First-principles data

HISS predicts that an aluminum-for-zinc substitution (Al_Zn) (next to 4 Ir and 6 Zn) in Zn7Ir5Sr (space group C2) (substituted fraction x = 1/14) has a N(E) within ~0.4 eV of E_F of 0.343 states/eV per atom. HSEsol predicts that an antimony-for-ruthenium substitution (Sb_Ru) in B2 RuV (space group Pm-3m) (substituted fraction x = 1/16) has a N(E) within ~0.4 eV of E_F of 0.681 states/eV per atom. SevenNet-l3i5 (machine-learned potential) gives Ge substituting for Si in Sc4Si3 (space group I-43d) (1 in 12) a substitution energy of -0.30 eV. mBEEF gives a sheet of Na2HfI6 (space group R-3) (1 layer) (remark: doubtful: it includes the strain energy of another functional's geometry) a formation enthalpy of -1.28 eV atom⁻¹. PBEsol+DMFT predicts that Sc3Co2In4 (space group P-6) has a maximum dynamically screened moment of a d shell in the paramagnetic state of 0.488 μ_B and a largest instantaneous d-shell magnetic moment of 1.444 μ_B. r²SCAN gives a beryllium-for-aluminum substitution (Be_Al) in AlGa3As2Sb2 (space group Cmm2) (substituted fraction x = 1/4) a cell length a of 8.294 Å, a b of 8.297 Å, a lattice parameter c of 5.888 Å, an average of the 4 shortest interatomic distances from the doping site of 2.380 Å and a ΔV_atom/V_atom of -1.913 %. r²SCAN predicts that SrSbO2Cl (space group P2_1/m) has a formation enthalpy of -2.28 eV atom⁻¹. PBEsol+DMFT predicts that a Ni5Ir(10-10) slab (space group P-62m) (thickness t = 3.8 Å) has a maximum dynamically screened moment of a d shell in the paramagnetic state of 0.632 μ_B, a largest instantaneous d-shell magnetic moment of 1.060 μ_B and an effective mass enhancement of 3.037. rev-vdW-DF2 gives Ga2S2Te (space group C2/m) a cell length a of 6.354 Å, a b of 3.674 Å, a lattice parameter c of 9.521 Å, a ρ_calc of 5.080 g/cm3, an average nearest-neighbor distance of 2.505 Å and an average distance from Te to its 6 nearest neighbors of 2.973 Å. GGA-PBEsol predicts that Al6Co5Ir (space group Cmmm) has a formation enthalpy of -0.66 eV atom⁻¹. r²SCAN gives Cu substituting for Ge (site 1 of 2) in Pt2Ge (space group P31m) (1 in 9) (remark: doubtful) a substitution energy of 1.37 eV. r²SCAN predicts that the (010) surface of Sc6PtCu5 (space group Cmmm) (6.8 Å film) has a N(E) within ~0.2 eV of E_F of 0.812 states/eV per atom. HISS predicts that a Co2Sb3(10-11) slab (space group R-3c) (thickness t = 10.5 Å) has a N(E) within ~0.2 eV of E_F of 0.439 states/eV per atom. r²SCAN predicts that a neutral germanium-on-strontium antisite (Ge_Sr) in SrGeN2 (space group I-42d) (calculated in a cell of 32 atoms) has an average outward relaxation of the first-neighbor shell around the defect of -0.069 Å and a displacement d_max of the most displaced host atom of 0.101 Å. r²SCAN predicts that Nb2Zr2C3 (space group R-3m) has a N(E) within ~0.2 eV of E_F of 0.480 states/eV per atom. PET-OMAD-S (machine-learned potential) predicts that a neutral tungsten-on-titanium antisite (W_Ti) in MoWTi2S8 (space group Imm2) (24-atom supercell, elemental reference states) (remark: doubtful: it includes the strain energy of another functional's geometry) has a defect formation enthalpy ΔH_f of 1.44 eV. GW (G₀W₀@r²SCAN) gives the (110) surface of Rb2TeO2F4 (space group C2/m) (5.2 Å film) (remark: doubtful) a calculated minimum direct energy gap of 7.594 eV. r²SCAN+D3(BJ)-ATM gives an arsenic-for-silicon substitution (As_Si) in Pt6Ca2Si3 (space group P31m) (substituted fraction x = 1/9) a N(E) within ~0.4 eV of E_F of 0.368 states/eV per atom. HISS predicts that a Co2Ge3O8(1 0 0) slab (space group C2/m) (thickness t = 14.3 Å) has a magnetic moment of 0.46 μ_B/atom. HISS predicts that Hf4BaS8 (space group R-3m) has a N(E) within ~0.4 eV of E_F of 0.284 states/eV per atom. r²SCAN gives a cadmium-for-molybdenum substitution (Cd_Mo) in cubic MoBaO3 (substituted fraction x = 1/8) a cell length a of 4.070 Å, an average of the 6 shortest interatomic distances from the doping site of 2.176 Å and a ΔV_atom/V_atom of 2.429 %. HSE gives the (11-20) surface of Hf4C2AsTe (space group P-6m2) (3.4 Å film) (remark: doubtful: it includes the strain energy of another functional's geometry) a γ_surf of 1.42 J/m^2. TM predicts that a PtSrTeO6(11-20) slab (space group P312) (thickness t = 7.9 Å) has a CBM depth below vacuum of 5.06 eV. r²SCAN gives a PtCo(11-20) slab (space group R3m) (thickness t = 5.3 Å) a magnetic moment of 1.17 μ_B/atom.